Simulation summary

* Al2CTe in R3m, No. 160, Cd at the Al position (CdAl) (4-fold site), 1 of 32 replaced: DFT (LDA) (remark: doubtful: it includes the strain energy of another functional's geometry) substitution energy 1.41 eV
* HgMgSe2 in P63mc, Sb substituting for Se (next to 1 Hg and 3 Mg), 1 in 16: DFT (PBEsol) substitution energy 2.70 eV
* Bi4Sb2Te9 in P-1, No. 2, Sn at the Sb position (SnSb), 1 of 4 replaced: PET-MAD-S 1.6 (machine-learned potential) (remark: doubtful: it includes the strain energy of another functional's geometry) substitution energy -0.23 eV
* AlGaN2 in Cm, No. 8, Ge at the Ga position (GeGa) (site 1 of 3), 1 of 9 replaced: DFT (r2SCAN) substitution energy 3.18 eV
* Zn17La2 in R-3m, No. 166, Zr at the La position (ZrLa), 1 of 4 replaced: PET-MAD-S 1.6 (machine-learned potential) substitution energy 1.16 eV
* Ga4TeSeS2 in P3m1, No. 156, Sb at the Te position (SbTe), 1 of 4 replaced: DFT (LDA) (remark: doubtful: it includes the strain energy of another functional's geometry) substitution energy 0.81 eV
* rock-salt ZrN in Fm-3m, P substituting for N, 1 in 16: DFT (LDA) (remark: doubtful: it includes the strain energy of another functional's geometry) substitution energy 3.89 eV
* Cu2Sc in I4/mmm, No. 139, Li at the Cu position (LiCu), 1 of 18 replaced: DFT (r2SCAN) (remark: doubtful: it includes the strain energy of another functional's geometry) substitution energy 0.56 eV
* Ga4In2PAs5 in Pm, No. 6, Ge at the In position (GeIn) (next to 2 As and 2 P), 1 of 4 replaced: DFT (r2SCAN) (remark: doubtful: it includes the strain energy of another functional's geometry) substitution energy 1.40 eV
* Al4CuPt in I422, No. 97, Fe at the Al position (FeAl), 1 of 16 replaced: MACE-MPA-0 (machine-learned potential) substitution energy 0.97 eV
* Co4GeSi3 in R3, Al substituting for Co (next to 6 Co, 1 Ge and 6 Si), 1 in 16: DFT (PBE) (remark: doubtful: it includes the strain energy of another functional's geometry) substitution energy 2.03 eV
* Ni2Pd2SiGe3 in Pm, No. 6, As at the Si position (AsSi), 1 of 4 replaced: DFT (r2SCAN) substitution energy 0.40 eV